Crystal & Space group & Case & Theory & Remark & Surface energy [J m-2] \\
\hline
Lu3RhO6 & R-3 & (21-31) surface & r2SCAN+rVV10 & may be polar & 1.80 \\
(1 0 0)-oriented Fe$_{2}$GeO$_{5}$ surface & P4$_{2}$/mbc & - & DFT-r2SCAN & may be polar & 1.10 \\